Computed values

crystal & symmetry & case & method & remark & result \\
\hline
NbRu & P4/nmm & - & r2SCAN & - & resistivity times mean free path, ρλ (in the basal plane) 7.430 10⁻¹⁶ Ω m²; resistivity times mean free path, ρλ (along c) 17.46 10⁻¹⁶ Ω m² \\
trigonal W₂Ge & P-3m1, No. 164 & - & r2SCAN & - & resistivity times mean free path, ρλ (in the basal plane) 12.74 10⁻¹⁶ Ω m²; resistivity times mean free path, ρλ (along c) 5.903 10⁻¹⁶ Ω m² \\
rhombohedral TiVC₂ & R-3m, No. 166 & - & r2SCAN-L & - & resistivity times mean free path, ρλ (in the basal plane) 10.70 10⁻¹⁶ Ω m²; resistivity times mean free path, ρλ (along c) 9.704 10⁻¹⁶ Ω m² \\
hexagonal CaZn₂Ga₃ & P6/mmm, No. 191 & - & PBEsol & - & resistivity times mean free path, ρλ (in the basal plane) 9.814 10⁻¹⁶ Ω m²; resistivity times mean free path, ρλ (along c) 9.245 10⁻¹⁶ Ω m²; Poisson's ratio (Hill average) 0.353; longitudinal speed of sound in a polycrystal 3.930 km/s; transverse speed of sound in a polycrystal 1.872 km/s; elastic Debye temperature 237.5 K \\
V2Ta & P-3m1 & - & r2SCAN & - & resistivity times mean free path, ρλ (in the basal plane) 5.319 10⁻¹⁶ Ω m²; resistivity times mean free path, ρλ (along c) 4.514 10⁻¹⁶ Ω m² \\
trigonal La₃GeS₂ & P-3m1, No. 164 & - & PBEsol & - & resistivity times mean free path, ρλ (in the basal plane) 26.15 10⁻¹⁶ Ω m²; resistivity times mean free path, ρλ (along c) 22.18 10⁻¹⁶ Ω m²; Poisson's ratio (Hill average) 0.275; longitudinal speed of sound in a polycrystal 4.636 km/s; transverse speed of sound in a polycrystal 2.582 km/s; elastic Debye temperature 287.9 K \\
YPd2ZnGa2 & P-3m1 & - & PBEsol & - & resistivity times mean free path, ρλ (in the basal plane) 10.76 10⁻¹⁶ Ω m²; resistivity times mean free path, ρλ (along c) 16.98 10⁻¹⁶ Ω m²; Poisson's ratio (Hill average) 0.389; longitudinal speed of sound in a polycrystal 4.152 km/s; transverse speed of sound in a polycrystal 1.769 km/s; elastic Debye temperature 230.9 K \\
Hf3Ni & P4/mmm & - & r2SCAN & - & resistivity times mean free path, ρλ (in the basal plane) 11.45 10⁻¹⁶ Ω m²; resistivity times mean free path, ρλ (along c) 11.16 10⁻¹⁶ Ω m² \\
rhombohedral NiB₄ & R-3m, No. 166 & - & PBEsol & - & resistivity times mean free path, ρλ (in the basal plane) 13.34 10⁻¹⁶ Ω m²; resistivity times mean free path, ρλ (along c) 8.067 10⁻¹⁶ Ω m²; Poisson's ratio (Hill average) 0.242; longitudinal speed of sound in a polycrystal 10.12 km/s; transverse speed of sound in a polycrystal 5.905 km/s; elastic Debye temperature 1010 K \\
tetragonal VAg₃Cu₂ & P4/mmm, No. 123 & - & PBEsol & not the ground state; doubtful & resistivity times mean free path, ρλ (in the basal plane) 8.418 10⁻¹⁶ Ω m²; resistivity times mean free path, ρλ (along c) 14.22 10⁻¹⁶ Ω m²; Poisson's ratio (Hill average) 0.345; longitudinal speed of sound in a polycrystal 4.720 km/s; transverse speed of sound in a polycrystal 2.297 km/s; elastic Debye temperature 316.7 K \\
Ti2Ir & I4/mmm & - & r2SCAN & - & resistivity times mean free path, ρλ (in the basal plane) 12.99 10⁻¹⁶ Ω m²; resistivity times mean free path, ρλ (along c) 22.92 10⁻¹⁶ Ω m² \\
YCuSi & P-6m2 & - & r2SCAN & doubtful: it relaxed to a cell whose proportions differ from the given one's by over 8% & resistivity times mean free path, ρλ (in the basal plane) 13.88 10⁻¹⁶ Ω m²; resistivity times mean free path, ρλ (along c) 16.74 10⁻¹⁶ Ω m² \\
tetragonal Y₂Ag₃ & I4/mmm, No. 139 & - & PBEsol & - & resistivity times mean free path, ρλ (in the basal plane) 13.10 10⁻¹⁶ Ω m²; resistivity times mean free path, ρλ (along c) 14.73 10⁻¹⁶ Ω m²; Poisson's ratio (Hill average) 0.346; longitudinal speed of sound in a polycrystal 3.924 km/s; transverse speed of sound in a polycrystal 1.904 km/s; elastic Debye temperature 228.9 K \\
VNbC2 & P-6m2 & - & r2SCAN & - & resistivity times mean free path, ρλ (in the basal plane) 10.94 10⁻¹⁶ Ω m²; resistivity times mean free path, ρλ (along c) 5.844 10⁻¹⁶ Ω m² \\
tetragonal Hf₂NbGa & P4/mmm, No. 123 & - & PBEsol & - & resistivity times mean free path, ρλ (in the basal plane) 7.296 10⁻¹⁶ Ω m²; Poisson's ratio (Hill average) 0.336; longitudinal speed of sound in a polycrystal 4.077 km/s; transverse speed of sound in a polycrystal 2.027 km/s; elastic Debye temperature 255.8 K \\
Al & - & uniaxially strained by -3.6% along [111] & OFR2 & - & resistivity times mean free path, ρλ (in the basal plane) 5.089 10⁻¹⁶ Ω m²; resistivity times mean free path, ρλ (along c) 5.724 10⁻¹⁶ Ω m² \\